Relaxed structures from a DFT study of B on Si's site next to a vacancy of Si in SiC (P63mc)

They can include metastable forms and reference structures, such as a clean host or a free molecule. Learned potentials proposed many of the starting structures, and made any amorphous part.

A periodic cell (BC200Si198, charge -3, net moment 2 μB), relaxed in HSE06:
399
Lattice="15.3638 0 0 -7.6819 13.3055 0 0 0 20.1123" pbc="T T T"
Si 3.071 0 -0.001
Si 6.146 0 -0.002
Si 12.29 -0.001 -0.001
Si 15.361 0 0
Si 4.609 2.661 -0.002
Si 3.072 5.323 -0.001
Si 6.146 5.322 -0.002
Si 1.536 7.983 0
Si 4.609 7.983 -0.001
Si 7.681 7.983 0
Si 0 10.644 -0.002
Si 3.072 10.644 -0.001
Si 6.144 10.644 -0.001
Si 9.217 10.644 -0.001
C 3.071 0 1.885
C 6.145 0 1.885
C 15.362 0 1.886
C 1.535 2.66 1.883
C 4.608 2.661 1.885
C 7.68 2.661 1.881
C 10.753 2.66 1.881
C 13.826 2.66 1.882
C -0.002 5.321 1.882
C 3.073 5.322 1.884
C 6.145 5.322 1.884
C 9.217 5.321 1.881
C 12.29 5.321 1.879
C -4.61 7.982 1.884
C -1.538 7.983 1.883
C 1.536 7.983 1.885
C 4.608 7.983 1.886
C 7.681 7.983 1.886
C -6.147 10.645 1.885
C -3.074 10.645 1.882
C 0 10.645 1.884
C 3.072 10.644 1.886
C 6.145 10.644 1.886
C 1.535 13.304 1.883
C 4.608 13.304 1.885
Si -0.003 1.775 2.519
Si 3.071 1.775 2.518
Si 6.146 1.775 2.518
Si 9.217 1.773 2.514
Si 12.29 1.774 2.517
Si -1.54 4.435 2.518
Si 1.535 4.435 2.516
Si 4.608 4.435 2.518
Si 7.682 4.434 2.516
Si 10.755 4.435 2.515
Si -3.073 7.092 2.518
Si -0.002 7.095 2.518
Si 3.071 7.096 2.519
Si 6.145 7.095 2.518
Si 9.218 7.094 2.518
Si -4.609 9.757 2.515
Si -1.537 9.757 2.515
Si 1.535 9.757 2.519
Si 4.608 9.757 2.518
Si 7.681 9.756 2.519
Si -6.147 12.419 2.518
Si -3.073 12.419 2.517
Si 0 12.418 2.519
Si 3.072 12.419 2.519
Si 6.143 12.419 2.52
C -0.004 1.775 4.407
C 3.071 1.775 4.407
C 6.146 1.776 4.408
C 9.214 1.772 4.398
C 12.289 1.773 4.402
C -1.54 4.434 4.403
C 1.537 4.434 4.4
C 4.609 4.436 4.406
C 7.68 4.433 4.403
C 10.754 4.433 4.398
C -3.074 7.09 4.404
C -0.002 7.095 4.403
C 3.071 7.096 4.408
C 6.145 7.096 4.408
C 9.218 7.093 4.406
C -4.61 9.759 4.401
C -1.537 9.76 4.4
C 1.535 9.756 4.407
C 4.608 9.757 4.408
C 7.681 9.756 4.409
C -6.148 12.419 4.407
C -3.074 12.42 4.405
C 0 12.419 4.408
C 3.072 12.419 4.409
C 6.142 12.419 4.41
Si -0.003 0.003 5.036
Si 3.071 0.001 5.033
Si 6.146 0.001 5.034
Si 9.219 0.004 5.04
Si 12.286 0.006 5.043
Si 1.532 2.664 5.036
Si 4.609 2.662 5.034
Si 7.686 2.662 5.04
Si 10.749 2.66 5.03
Si 13.82 2.664 5.043
Si -0.003 5.318 5.035
Si 3.07 5.321 5.035
Si 6.148 5.32 5.034
Si 9.221 5.313 5.038
Si -4.606 7.982 5.03
Si -1.541 7.984 5.034
Si 1.531 7.981 5.038
Si 4.608 7.982 5.034
Si 7.685 7.979 5.037
Si -6.145 10.644 5.033
Si -3.072 10.644 5.032
Si -0.002 10.644 5.035
Si 3.07 10.645 5.035
Si 6.145 10.645 5.036
Si 12.289 5.314 5.051
C 3.071 0.002 6.915
C 6.145 0.002 6.915
C 9.222 0.005 6.92
C 12.285 0.006 6.924
C 15.361 0.002 6.916
C 1.531 2.663 6.917
C 4.609 2.663 6.916
C 7.688 2.662 6.921
C 10.743 2.656 6.884
C 13.816 2.664 6.917
C -0.001 5.314 6.898
C 3.071 5.323 6.915
C 6.149 5.321 6.914
C 9.221 5.308 6.91
C 12.292 5.311 6.93
C -4.605 7.988 6.9
C -1.544 7.99 6.896
C 1.531 7.981 6.918
C 4.609 7.982 6.916
C 7.686 7.979 6.919
C -6.145 10.645 6.914
C -3.073 10.649 6.913
C 0 10.645 6.915
C 3.072 10.644 6.916
C 6.144 10.644 6.918
Si 1.532 0.891 7.548
Si 4.61 0.889 7.546
Si 3.068 3.55 7.548
Si 6.154 3.547 7.55
Si 4.611 6.205 7.548
Si 10.764 6.206 7.546
Si -3.07 8.865 7.545
Si 3.067 8.868 7.549
Si 6.149 8.867 7.549
Si -4.608 11.532 7.546
Si -1.535 11.532 7.547
Si 7.682 11.534 7.548
Si 7.686 0.89 7.552
Si 10.753 0.918 7.586
Si 13.821 0.898 7.56
Si 9.246 3.534 7.586
Si 12.253 3.534 7.594
Si -0.02 3.555 7.551
Si -1.533 6.213 7.588
Si 1.52 6.202 7.559
Si 7.699 6.196 7.554
Si -0.013 8.863 7.559
Si 9.228 8.865 7.551
Si 1.536 11.539 7.55
Si 4.606 11.54 7.551
C 1.536 0.89 9.437
C 4.61 0.889 9.436
C 7.68 0.886 9.438
C 13.837 0.877 9.443
C 12.136 3.232 9.414
C -0.03 3.55 9.435
C 3.071 3.546 9.437
C 6.162 3.543 9.437
C 1.559 6.199 9.443
C 4.622 6.206 9.437
C 7.697 6.185 9.44
C -1.406 6.295 9.363
C 10.601 6.304 9.367
C -3.067 8.882 9.431
C 0.008 8.904 9.443
C 3.075 8.871 9.437
C 6.153 8.867 9.438
C 9.222 8.884 9.439
C -4.608 11.538 9.436
C -1.535 11.54 9.436
C 4.606 11.544 9.438
C 7.684 11.532 9.436
C 1.546 11.552 9.437
C 10.744 0.972 9.472
C 9.319 3.477 9.473
Si -0.051 5.344 10.042
Si -1.536 7.944 10.041
Si 1.526 7.978 10.05
Si 3.071 0.005 10.055
Si 6.152 0.005 10.055
Si 9.242 0.035 10.055
Si 12.266 0.041 10.052
Si 15.359 0.003 10.057
B 10.747 2.641 10.068
Si 1.512 2.672 10.053
Si 4.617 2.664 10.054
Si 7.736 2.665 10.053
Si 13.767 2.677 10.069
Si 3.078 5.324 10.056
Si 6.16 5.316 10.056
Si 9.272 5.257 10.068
Si -4.587 7.979 10.065
Si 4.612 7.981 10.054
Si 7.7 7.967 10.053
Si -6.144 10.647 10.056
Si -3.067 10.641 10.053
Si 6.143 10.65 10.054
Si 0.011 10.658 10.056
Si 3.073 10.651 10.053
C 10.75 2.654 11.825
C 0.002 0 11.945
C 3.073 0.002 11.943
C 6.145 0.001 11.943
C 9.216 0.001 11.943
C 12.291 0 11.941
C 1.533 2.663 11.942
C 4.61 2.661 11.943
C 7.683 2.659 11.942
C 13.825 2.661 11.949
C -0.003 5.323 11.94
C 3.076 5.32 11.945
C 6.148 5.319 11.944
C 9.222 5.314 11.947
C -4.605 7.986 11.947
C -1.538 7.984 11.94
C 1.535 7.983 11.942
C 4.611 7.982 11.942
C 7.687 7.979 11.942
C -6.143 10.647 11.944
C -3.072 10.647 11.943
C 3.073 10.644 11.942
C 6.147 10.644 11.942
C 0 10.65 11.945
C 12.282 5.318 12.085
Si 9.253 1.795 12.53
Si 12.261 1.8 12.526
Si 10.797 4.42 12.51
Si -1.582 4.46 12.542
Si -3.071 7.043 12.545
Si -0.015 1.783 12.564
Si 3.068 1.779 12.564
Si 6.154 1.777 12.563
Si 1.521 4.443 12.56
Si 4.611 4.436 12.567
Si 7.697 4.433 12.563
Si -0.014 7.089 12.558
Si 3.069 7.095 12.564
Si 6.151 7.093 12.564
Si 9.235 7.081 12.559
Si -4.605 9.748 12.567
Si -1.536 9.744 12.56
Si 1.534 9.756 12.563
Si 4.609 9.758 12.564
Si 7.685 9.753 12.563
Si -6.148 12.42 12.568
Si -3.071 12.417 12.566
Si 0.005 12.423 12.565
Si 3.073 12.426 12.56
Si 6.14 12.426 12.562
C 9.22 1.772 14.447
C 12.284 1.779 14.447
C 0.001 1.77 14.462
C 3.072 1.775 14.461
C 6.145 1.774 14.461
C -1.514 4.422 14.471
C 1.54 4.435 14.461
C 4.609 4.435 14.464
C 7.677 4.434 14.461
C 10.731 4.411 14.459
C -3.073 7.121 14.473
C -0.002 7.096 14.463
C 3.073 7.096 14.462
C 6.146 7.096 14.462
C 9.222 7.093 14.462
C -4.611 9.762 14.464
C -1.535 9.762 14.461
C 1.536 9.757 14.461
C 4.609 9.757 14.461
C 7.682 9.756 14.461
C -6.146 12.419 14.464
C -3.073 12.42 14.463
C -0.001 12.42 14.463
C 3.072 12.417 14.459
C 6.145 12.419 14.46
Si 12.286 5.316 15.017
Si -0.002 0.002 15.076
Si 3.072 0.001 15.078
Si 6.146 0.001 15.077
Si 9.219 0.007 15.069
Si 12.288 0.011 15.067
Si -1.54 2.666 15.069
Si 1.532 2.663 15.075
Si 4.61 2.661 15.077
Si 7.689 2.66 15.068
Si 10.749 2.665 15.073
Si -0.006 5.316 15.077
Si 3.07 5.321 15.076
Si 6.148 5.32 15.077
Si 9.226 5.309 15.07
Si -4.601 7.981 15.078
Si -1.544 7.983 15.077
Si 1.53 7.98 15.076
Si 4.609 7.982 15.077
Si 7.689 7.978 15.075
Si -6.144 10.644 15.078
Si -3.072 10.642 15.077
Si -0.002 10.645 15.076
Si 3.071 10.646 15.076
Si 6.146 10.646 15.076
C 12.289 5.321 16.948
C 3.072 0 16.969
C 6.145 0 16.969
C 9.219 0 16.965
C 12.29 -0.001 16.964
C 15.363 -0.001 16.969
C 1.535 2.661 16.968
C 4.608 2.661 16.969
C 7.683 2.66 16.965
C 10.754 2.655 16.971
C 13.825 2.656 16.968
C 0.003 5.324 16.972
C 3.073 5.323 16.969
C 6.145 5.322 16.969
C 9.215 5.323 16.969
C -1.533 7.985 16.973
C 1.537 7.984 16.969
C 4.609 7.983 16.968
C 7.681 7.983 16.968
C 10.751 7.985 16.973
C -3.073 10.644 16.969
C 0 10.644 16.969
C 3.073 10.644 16.967
C 6.145 10.644 16.968
C 9.217 10.644 16.97
Si 1.534 0.888 17.594
Si 4.609 0.887 17.595
Si 7.684 0.887 17.592
Si 10.755 0.888 17.593
Si 13.824 0.888 17.594
Si -0.005 3.549 17.591
Si 3.071 3.548 17.594
Si 6.147 3.547 17.592
Si 9.221 3.548 17.59
Si 12.289 3.552 17.584
Si -1.543 6.205 17.584
Si 1.534 6.209 17.596
Si 4.609 6.208 17.594
Si 7.685 6.208 17.594
Si 10.759 6.205 17.585
Si -3.073 8.867 17.593
Si -0.001 8.869 17.596
Si 3.072 8.87 17.594
Si 6.146 8.87 17.594
Si 9.219 8.868 17.596
Si -4.61 11.53 17.594
Si -1.536 11.53 17.594
Si 1.536 11.533 17.592
Si 4.609 11.533 17.592
Si 7.681 11.532 17.595
C 1.535 0.886 19.489
C 4.608 0.887 19.49
C 7.682 0.886 19.488
C 10.754 0.884 19.489
C 13.826 0.885 19.49
C -0.001 3.547 19.488
C 3.072 3.548 19.489
C 6.145 3.548 19.488
C 9.217 3.547 19.487
C 12.29 3.548 19.484
C -1.538 6.208 19.485
C 1.537 6.21 19.491
C 4.609 6.209 19.489
C 7.68 6.21 19.489
C 10.754 6.208 19.485
C -3.074 8.871 19.489
C 0.001 8.871 19.491
C 3.073 8.87 19.489
C 6.145 8.87 19.49
C 9.216 8.871 19.491
C -4.61 11.531 19.489
C -1.537 11.531 19.489
C 1.536 11.531 19.488
C 4.609 11.531 19.488
C 7.681 11.531 19.49
Si 9.219 -0.001 20.11
Si 1.534 2.661 20.11
Si 7.682 2.661 20.109
Si 10.755 2.661 20.107
Si 13.825 2.662 20.108
Si -3.074 5.321 20.107
Si -0.003 5.322 20.108
Si 9.219 5.322 20.108
Si -1.538 7.981 20.109
Si 10.754 7.981 20.109
Si -3.073 10.643 20.11

A periodic cell (BC200Si198, charge -1), relaxed in DD-r2SCAN (15.1% exact exchange):
399
Lattice="15.3472 0 0 -7.6736 13.291 0 0 0 20.0951" pbc="T T T"
Si -0.001 0 0.001
Si 3.069 0.001 0.002
Si 6.139 0.002 0.003
Si 9.207 0.002 0.002
Si 12.276 0.004 0.005
Si 1.535 2.659 0
Si 4.605 2.659 0.003
Si 7.673 2.66 0.002
Si 10.741 2.66 0.002
Si 13.809 2.658 0.003
Si -0.001 5.317 -0.001
Si 3.07 5.317 0.001
Si 6.139 5.317 0.002
Si 9.207 5.317 0.002
Si 12.276 5.317 -0.001
Si -1.535 7.975 -0.002
Si 1.534 7.976 0.001
Si 4.604 7.976 0.002
Si 7.674 7.974 0.004
Si 10.74 7.974 0.001
Si -6.14 10.633 0.002
Si -3.07 10.633 0.001
Si 0 10.634 0.001
Si 3.069 10.635 0.002
Si 6.138 10.635 0.003
C -0.002 0 1.884
C 3.069 0 1.885
C 6.138 0.003 1.886
C 9.207 0.002 1.883
C 12.275 0.007 1.891
C 1.535 2.66 1.883
C 4.605 2.659 1.886
C 7.672 2.661 1.882
C 10.739 2.661 1.883
C 13.808 2.658 1.887
C -3.071 5.318 1.881
C 0 5.318 1.882
C 3.069 5.318 1.884
C 6.139 5.317 1.885
C 9.206 5.317 1.882
C -1.534 7.977 1.88
C 1.535 7.976 1.884
C 4.604 7.976 1.885
C 7.674 7.974 1.887
C 10.738 7.974 1.883
C -6.14 10.633 1.885
C -3.071 10.633 1.885
C -0.001 10.634 1.884
C 3.069 10.636 1.885
C 6.138 10.636 1.887
Si 0 1.773 2.511
Si 3.071 1.773 2.516
Si 6.143 1.776 2.524
Si 9.204 1.776 2.518
Si 12.267 1.781 2.529
Si -1.536 4.433 2.51
Si 1.535 4.431 2.514
Si 4.605 4.431 2.516
Si 7.674 4.43 2.522
Si 10.737 4.432 2.517
Si -3.071 7.092 2.507
Si -0.001 7.09 2.513
Si 3.069 7.09 2.514
Si 6.139 7.088 2.517
Si 9.207 7.082 2.525
Si -4.606 9.745 2.516
Si -1.535 9.748 2.513
Si 1.534 9.749 2.514
Si 4.603 9.749 2.516
Si 7.672 9.747 2.517
Si -6.14 12.405 2.515
Si -3.069 12.406 2.516
Si 0 12.408 2.516
Si 3.067 12.409 2.518
Si 6.135 12.41 2.519
C 0.003 1.772 4.396
C 3.072 1.773 4.404
C 6.146 1.778 4.413
C 9.202 1.775 4.397
C 12.259 1.791 4.427
C -1.533 4.435 4.395
C 1.535 4.432 4.403
C 4.604 4.431 4.403
C 7.672 4.43 4.404
C 10.738 4.437 4.397
C -3.069 7.096 4.388
C 0.001 7.09 4.402
C 3.069 7.09 4.403
C 6.137 7.089 4.404
C 9.206 7.076 4.416
C -4.606 9.743 4.405
C -1.534 9.747 4.402
C 1.535 9.749 4.403
C 4.603 9.749 4.404
C 7.671 9.746 4.406
C -6.14 12.405 4.404
C -3.069 12.405 4.405
C 0 12.407 4.403
C 3.068 12.41 4.406
C 6.133 12.413 4.409
Si -0.002 0.003 5.027
Si 3.07 0 5.026
Si 6.142 0.006 5.029
Si 9.206 0.01 5.03
Si 12.269 0.016 5.036
Si 1.537 2.659 5.026
Si 4.611 2.659 5.029
Si 13.802 2.67 5.016
Si 0 5.317 5.025
Si 3.072 5.317 5.026
Si 6.142 5.314 5.029
Si 12.273 5.311 5.004
Si -1.537 7.973 5.023
Si 1.535 7.977 5.025
Si 4.605 7.976 5.026
Si 7.675 7.969 5.031
Si 10.739 7.964 5.029
Si -3.071 10.631 5.026
Si -0.001 10.636 5.024
Si 3.069 10.639 5.026
Si 6.137 10.637 5.028
Si 9.208 10.631 5.026
Si 7.688 2.67 5.066
Si 10.715 2.691 5.07
Si 9.204 5.294 5.071
C -3.066 5.482 6.836
C 6.146 0.009 6.91
C 12.259 0.027 6.917
C -1.361 2.577 6.851
C 1.557 2.66 6.91
C 4.621 2.66 6.91
C 7.737 2.705 6.943
C 10.428 2.655 6.91
C 9.193 5.204 6.948
C 0.012 5.321 6.91
C 3.074 5.319 6.909
C 6.135 5.318 6.907
C -1.529 7.978 6.907
C 1.539 7.979 6.909
C 4.604 7.976 6.909
C 7.675 7.959 6.912
C 10.734 7.953 6.911
C -3.07 10.627 6.909
C -0.001 10.634 6.907
C 3.069 10.637 6.909
C 6.134 10.637 6.911
C 9.209 10.627 6.909
C -7.67 13.284 6.911
C -4.602 13.29 6.909
C 1.528 13.286 6.909
Si 1.538 0.887 7.537
Si 4.612 0.89 7.534
Si 7.691 0.926 7.533
Si 3.09 3.546 7.537
Si 6.177 3.545 7.534
B 9.181 3.547 7.536
Si 0.024 3.561 7.549
Si 10.703 6.134 7.542
Si -1.521 6.194 7.543
Si 1.543 6.207 7.537
Si 4.612 6.202 7.536
Si 7.693 6.161 7.534
Si -3.076 8.845 7.534
Si 9.206 8.847 7.535
Si 0.002 8.864 7.536
Si 3.073 8.865 7.536
Si 6.142 8.855 7.536
Si -4.603 11.515 7.535
Si -1.533 11.525 7.535
Si 1.532 11.525 7.536
Si 4.596 11.534 7.539
Si 7.675 11.513 7.537
Si 10.715 0.934 7.553
Si 13.8 0.881 7.55
C 9.194 3.544 9.312
C 1.537 0.885 9.428
C 4.605 0.886 9.426
C 7.673 0.884 9.425
C 10.737 0.878 9.432
C 13.815 0.877 9.431
C 0.012 3.546 9.431
C 3.075 3.545 9.428
C 6.136 3.547 9.426
C -1.528 6.203 9.427
C 1.537 6.204 9.428
C 4.605 6.204 9.427
C 7.67 6.2 9.426
C 10.739 6.196 9.425
C -3.07 8.856 9.426
C 0.001 8.861 9.427
C 3.07 8.862 9.427
C 6.139 8.861 9.427
C 9.208 8.857 9.426
C -4.604 11.517 9.426
C -1.535 11.518 9.426
C 1.533 11.517 9.427
C 4.603 11.521 9.429
C 7.675 11.515 9.428
C 12.279 3.532 9.606
Si 3.073 -0.001 10.045
Si 6.144 0.003 10.041
Si 9.204 0.002 10.043
Si 12.271 0.004 10.048
Si -1.518 2.647 10.038
Si 1.543 2.658 10.048
Si 4.612 2.66 10.043
Si 7.696 2.673 10.006
Si 10.696 2.666 9.988
Si -3.072 5.328 10.033
Si 3.073 5.317 10.046
Si 6.142 5.314 10.043
Si 9.204 5.279 10.007
Si -1.534 7.974 10.044
Si 1.536 7.976 10.047
Si 4.605 7.974 10.046
Si 7.674 7.966 10.042
Si 10.741 7.964 10.039
Si -3.069 10.629 10.043
Si 0 10.633 10.045
Si 3.068 10.635 10.046
Si 6.138 10.632 10.045
Si 9.209 10.627 10.045
Si -7.671 13.286 10.047
Si 0.003 5.317 10.05
C 6.139 -0.001 11.929
C 12.277 0 11.932
C -1.526 2.654 11.936
C 1.538 2.657 11.933
C 4.605 2.657 11.93
C 7.676 2.66 11.914
C 10.732 2.659 11.914
C -3.068 5.32 11.933
C 0.002 5.316 11.934
C 3.07 5.316 11.932
C 6.138 5.316 11.931
C 9.207 5.308 11.913
C -1.534 7.974 11.931
C 1.535 7.975 11.932
C 4.604 7.975 11.932
C 7.673 7.973 11.929
C 10.743 7.972 11.928
C -6.138 10.631 11.931
C -3.07 10.631 11.93
C 0 10.632 11.932
C 3.069 10.633 11.932
C 6.139 10.633 11.932
C -7.671 13.288 11.933
C -4.603 13.289 11.931
C 1.533 13.289 11.931
Si 6.146 1.775 12.548
Si 9.205 1.775 12.549
Si 12.27 1.778 12.544
Si 7.677 4.426 12.548
Si 10.739 4.427 12.544
Si 9.208 7.078 12.546
Si 0.004 1.769 12.562
Si 3.073 1.771 12.558
Si -1.536 4.429 12.554
Si 1.536 4.429 12.559
Si 4.607 4.429 12.557
Si -3.07 7.089 12.558
Si 0 7.088 12.559
Si 3.07 7.088 12.559
Si 6.14 7.086 12.557
Si -4.604 9.743 12.556
Si -1.535 9.746 12.558
Si 1.535 9.747 12.559
Si 4.604 9.747 12.559
Si 7.674 9.744 12.557
Si -6.137 12.402 12.558
Si -3.068 12.404 12.557
Si 0 12.406 12.557
Si 3.067 12.407 12.558
Si 6.138 12.406 12.558
C 6.14 1.772 14.445
C 9.207 1.772 14.446
C 12.276 1.774 14.442
C -1.534 4.43 14.448
C 4.604 4.43 14.449
C 7.673 4.429 14.445
C 10.742 4.43 14.443
C -3.069 7.089 14.45
C 6.138 7.088 14.449
C 9.208 7.086 14.443
C -4.604 9.746 14.449
C -1.535 9.746 14.45
C 7.673 9.746 14.449
C -3.069 12.404 14.449
C -0.001 12.404 14.45
C 3.069 12.405 14.45
C 0.002 1.771 14.453
C 3.07 1.771 14.45
C 1.535 4.43 14.451
C 0 7.089 14.451
C 3.07 7.088 14.451
C 1.535 9.747 14.451
C 4.604 9.747 14.45
C -6.138 12.404 14.45
C 6.139 12.405 14.45
Si 0 -0.001 15.071
Si 3.07 -0.001 15.07
Si 6.139 0.001 15.068
Si 9.208 0.002 15.068
Si 12.277 0.002 15.067
Si 1.536 2.657 15.071
Si 4.606 2.657 15.068
Si 7.674 2.658 15.066
Si 10.741 2.659 15.064
Si 13.811 2.658 15.066
Si -0.001 5.315 15.069
Si 3.07 5.316 15.07
Si 6.14 5.315 15.067
Si 9.208 5.314 15.064
Si 12.276 5.315 15.065
Si -1.535 7.974 15.07
Si 1.535 7.975 15.07
Si 4.605 7.974 15.07
Si 7.674 7.973 15.067
Si 10.741 7.973 15.067
Si -6.139 10.632 15.069
Si -3.07 10.632 15.069
Si -0.001 10.633 15.07
Si 3.069 10.634 15.07
Si 6.139 10.633 15.07
C 0 0 16.956
C 3.069 0 16.955
C 6.138 0.001 16.954
C 9.208 0.001 16.954
C 12.277 0.001 16.953
C -1.536 2.658 16.953
C 1.535 2.658 16.956
C 4.604 2.658 16.954
C 7.673 2.659 16.953
C 10.742 2.659 16.952
C -3.07 5.316 16.952
C 0 5.316 16.955
C 3.07 5.317 16.955
C 6.139 5.317 16.953
C 9.208 5.316 16.952
C -4.605 7.974 16.953
C -1.535 7.975 16.955
C 1.535 7.975 16.955
C 4.604 7.975 16.955
C 7.673 7.975 16.953
C -6.139 10.633 16.955
C -3.07 10.633 16.955
C -0.001 10.633 16.955
C 3.069 10.634 16.956
C 6.138 10.633 16.956
Si 1.535 0.886 17.584
Si 4.604 0.887 17.584
Si 7.673 0.887 17.583
Si 10.742 0.887 17.583
Si 13.811 0.887 17.584
Si -0.001 3.544 17.583
Si 3.07 3.544 17.584
Si 6.139 3.545 17.583
Si 9.208 3.545 17.582
Si 12.276 3.544 17.582
Si -1.536 6.202 17.582
Si 1.535 6.203 17.583
Si 4.605 6.203 17.584
Si 7.674 6.202 17.582
Si 10.742 6.202 17.582
Si -3.071 8.86 17.583
Si 0 8.861 17.583
Si 3.07 8.862 17.584
Si 6.139 8.861 17.584
Si 9.207 8.86 17.583
Si -4.605 11.519 17.584
Si -1.535 11.52 17.584
Si 1.534 11.52 17.584
Si 4.604 11.521 17.585
Si 7.673 11.519 17.584
C 1.534 0.886 19.474
C 4.604 0.887 19.474
C 7.673 0.887 19.473
C 10.742 0.887 19.473
C 13.811 0.887 19.474
C -0.002 3.544 19.474
C 3.07 3.545 19.474
C 6.138 3.545 19.473
C 9.207 3.545 19.472
C 12.276 3.545 19.472
C -1.536 6.203 19.472
C 1.535 6.203 19.473
C 4.604 6.204 19.474
C 7.673 6.203 19.473
C 10.741 6.203 19.472
C -3.071 8.861 19.473
C 0 8.862 19.473
C 3.069 8.862 19.474
C 6.139 8.862 19.475
C 9.207 8.861 19.473
C -4.605 11.519 19.474
C -1.536 11.52 19.474
C 1.534 11.52 19.473
C 4.604 11.522 19.476
C 7.673 11.519 19.474
